With r2SCAN ΔSCF, we obtain for an O atom (neighbours Zn at 1.91 Å (which has 4 O), Zn at 1.93 Å (4 O), In at 2.15 Å (4 O); 3.33 Å from the defect) at an O vacancy holding one H (charge -1; as H on metal; the missing O was bonded to 3 In and 1 Zn; nearest metals In at 1.6 Å, In at 2.0 Å, Zn at 2.3 Å, In at 2.7 Å and In at 3.6 Å) in amorphous indium-zinc oxide (1:3 In:Zn) (remark: not checked against measurements; a learned potential made the glass; it may ionize in a larger cell; metals trap two of the electrons, and in HSE06 such forms are almost never as stable as charge +1; without the cell's charged background, about 0.2 eV higher per unit of positive charge) an O 1s core-level shift (CLS) from the mean O binding energy in the pristine film of -1.40 eV.
Calculations on the removal of one surface atom as SiI(g) on originally adsorbate-free Si(111) in the (2×2) adatom/rest-atom reconstruction, with 3.9 I nm⁻² added by adsorption (1.53 nm² cell) with HSE06//r2SCAN+rVV10 (remark: not checked against measurements; a rebuilt layer, which a real surface needn't reach; an upper bound) yield a lowest removal energy found among the sites, with any ligands supplied by the surface of 4.51 eV.
With r2SCAN+rVV10, we obtain for a surface Al atom (bonded to F and 3 N; 1.7 Å below the adsorbate-free surface's top heavy atom; one of 2 alike) beside intact adsorbed WF6 on AlN(0001), with three F for every four top Al atoms (coverage 1.00 per nm²) (remark: the slab has an unscreened polarization field; a bond of the surface opens) an Al-F bond distance of 1.65 Å, a smallest bond length d(Al–N) of 1.91 Å and a length of the longest aluminum–nitrogen bond of 1.92 Å.
Calculations on Ti on Si's site next to interstitial N in 4H-SiC [P63mc] (in its lowest form at each charge) with DFT-r2SCAN (remark: not checked against measurements) yield a defect relaxation volume for q = 0 of 15.0 Å³, a rate of change of formation energy with (001) in-plane biaxial tensile strain at charge 0 of -537 meV/%, a dE_f/dε for uniaxial stress ∥ [100] (ε > 0 in tension, q = 0, min. over orientations) of -272 meV/% and a strain derivative of the defect formation energy for uniaxial stress along [100] (tensile strain positive), charge state 0, maximum over defect orientations of -101 meV/%.
With DFT-r2SCAN, we obtain for non-polar orthorhombic (Pbcn) Hf0.5Zr0.5O2 with Se on 3.12% of the anion sites (stress-free, one quasi-random Hf16Zr16O62Se2 cell) (remark: not checked against measurements) a shortest lattice parameter of the pseudocubic cell of 5.003 Å, an intermediate pseudo-cubic cell parameter of 5.255 Å and a longest pseudocubic lattice parameter of 5.754 Å.
Calculations on the reaction Ru(Me-amd)2(CO)2* → Ru(Me-amd)2(CO)* + CO* on Ru(0001) precovered with 5.0 CH3 per nm² (1.59 nm² cell, Me-amd: N,N'-dimethylacetamidinate) with harmonic transition-state theory on r2SCAN+rVV10//rev-vdW-DF2 (remark: the same calculation in rev-vdW-DF2 missed its lab check on clean surfaces' barriers; any barrier to entering the layer is left out; may be too fast, as any rise to the separated fragments isn't counted) yield a decadic logarithm of the reactive sticking coefficient at 300 °C in the absence of blocking by the layer of 0.0.
Calculations on a Ga atom (bonded to 4 O; 3.31 Å from the defect) at an O vacancy holding one H (charge -1; as H on metal; the missing O was bonded to 2 Ga and 2 Zn; nearest metals Ga at 1.8 Å, Zn at 2.2 Å, Ga at 2.4 Å, Zn at 3.3 Å and Ga at 3.6 Å) in non-crystalline In–Ga–Zn oxide with [In]:[Ga]:[Zn] = 1:3:2 with DFT-r2SCAN (remark: such values missed their lab check; a learned potential made the glass; metals trap two of the electrons, and in HSE06 such forms are almost never as stable as charge +1) yield a C_Q (e²qQ/h) of ⁷¹Ga of -19.7 MHz and a quadrupole asymmetry parameter η of 0.87.
With ωB97M-V//r2SCAN+rVV10, we obtain for the reaction Sr(NH2)* + F* + NH3(g) → Sr(NH2)2* + HF(g) at a top Sr atom (originally bonded to 7 F) on SrF2 (111) (1.29 nm² cell) (remark: not checked against measurements) an energy change on ligand uptake of 1.97 eV.
Calculations on the metal atom (of those within 4 Å) whose 1s level changes most at an O vacancy (charge +2) in amorphous gallium-zinc oxide (5:1 Ga:Zn) with LAK ΔSCF on r2SCAN geometries (remark: not checked against measurements; a learned potential made the glass; without the cell's charged background, about 0.2 eV higher per unit of positive charge; some sites include a lasting rearrangement of the glass) yield an average Ga 2p binding energy shift for 28 sites occupied by Ga, with respect to the Ga average in the defect-free film of 0.48 eV, a Ga 2p BE shift vs. the defect-free film's Ga mean (lowest of 28 Ga sites) of -0.21 eV, a ΔBE(Ga 2p) relative to the Ga mean in the defect-free film (max of 28 Ga sites) of 1.16 eV, an average Ga 2p binding energy shift of the 22 Ga atoms coordinated by 4 O, with respect to the Ga average in the defect-free film of 0.55 eV and an average Ga 2p binding energy shift of the 5 Ga atoms coordinated by 5 O, with respect to the Ga average in the defect-free film of 0.08 eV.
Calculations on acid hydrolysis of the Si–O bond in SiF3-OTi(OH)3 (titanium silicate cluster model) with H3O⁺ in aqueous solution (3 further explicit waters, etchant at 1 mol/L, associative path) with ωB97M-V/SMD//B3LYP-D4 (remark: this method missed its lab check; the metal has fewer neighbors than in many solids, so may react far more easily than its film; the metal may hold too few waters; forms with a further bridge, which can be much lower, were left out) yield a ΔG‡ at 25 °C (maximum rise in G from the reactants or any prior minimum) of 36.8 kJ/mol and a log10(k_Eyring/s⁻¹) per bond at 25 °C with 1 mol/L etchant of 6.3.
With PBEsol ΔSCF on HSE06 geometries, we obtain for a Si atom (bonded to 1 B at 2.05 Å and 3 Si at 2.38 to 2.39 Å; bonded to the added B; 1.7 Å into the Si from the Si/SiO2 interface at the channel's upper face) at a Si dangling bond (backed by two Si and one O) with B in place of the Si (charge 0; 1.0 Å into the Si from the Si/SiO2 interface at the channel's upper face) in a stack of HfO2/SiO2 gate stack on Si(001) (remark: atoms' shifts narrowly missed their lab check; one small model of the interface; the frozen core made Si's shifts 12% too large in test molecules) a ΔBE(Si 2p) vs. the interior mean of defect-free Si of -0.14 eV, an initial-state contribution to the Si 2p core-level shift relative to the mean line position inside the defect-free Si of -0.27 eV and a Si 2p XPS shift, screening part (ref. average peak position inside defect-free silicon) of 0.13 eV.
With DFT-HSE06, we obtain for interstitial H in amorphous InGaZnO4 of low density (5.24 g/cm³) (168-atom sample no. 2, Fermi level at the conduction band minimum, against ½H2) (remark: a learned potential made the glass; the activation energy is too high, to judge by measurements) a sum of the lowest formation energy and the long-range migration barrier, charge +1 of 0.33 eV.
With DFT-r2SCAN, we obtain for self-trapped holes (a peroxide at charge +2) in amorphous In-Ga-Zn oxide (In:Ga:Zn = 2:1:2) (on atoms within a few Å of an O site at the top of the valence band, originally bonded to Zn at 1.91 Å, Zn at 1.95 Å, In at 2.04 Å, Zn at 2.22 Å) (remark: a learned potential made the glass; not checked against measurements, and a related check on crystals missed; one site in one model; the holes would rather be in the valence band) an E_CBM - E(2+/0) of 1.36 eV and an E(2+/0) - E_VBM of -0.09 eV.
Calculations on the reaction SiH3Cl* → SiH3* + Cl* on Ru/Si-terminated CsCl-type RuSi(110) precovered with 16.5 Ru per nm² (0.97 nm² cell) with harmonic transition-state theory on r2SCAN+rVV10//rev-vdW-DF2 (remark: the same calculation in rev-vdW-DF2 missed its lab check on clean surfaces' barriers; the surface itself rearranges; the program warned about an electronic state; may include the slab's own magnetism; only an estimate, as no saddle converged; may be too fast, as any rise to the separated fragments isn't counted; a reactant or product has no intact minimum) yield a log10 of the site-normalized backward rate constant in s⁻¹ at unit coverages, 300 °C of -19.6.
Calculations on Ge-site Cr (Cr_Ge) in ordered GeSe0.75S0.25 [P-1] (an ordered alloy, on the 2i site with 1 S + 2 Se neighbours at a mean 2.53 Å) with DFT-HSE06 (remark: less sure for a partly filled d or f shell; this method missed its lab check) yield an E(0/-) - E_VBM of 1.34 eV and an E_CBM - E(0/-) of 0.12 eV.
Calculations on near-interface O vacancy in HfO2/GaAs(110) (0.8 Å into the amorphous HfO2 from interface 1, the upper (110) face of GaAs against HfO2, at a site bonded to 1 Ga + 2 Hf) with TASK (remark: one site in one model; a metastable level in HSE06; not converged with the cell's size; the same calculation in HSE06 missed its lab check) yield a Fermi level position above the GaAs VBM where the stable charge state changes between 0 and -1 of 1.02 eV.